When an O atom (bonded to 1 In, 1 Ga and 1 Zn; 1.73 Å from the defect) at interstitial H (charge -1; as a hydroxyl; nearest metals Zn at 2.3 Å, Ga at 2.3 Å, In at 2.6 Å, Ga at 2.7 Å and Ga at 3.2 Å) in InGaZnO4 with an amorphous structure is calculated with HSE06 on r²SCAN geometries (remark: such values missed their lab check; a learned potential made the glass; it may ionize in a larger cell; metals trap two of the electrons, and in HSE06 such forms are almost never as stable as charge +1; includes a lasting rearrangement of the glass; the sign means little, as η is near 1), the quadrupole coupling C_Q of ¹⁷O is -4.42 MHz.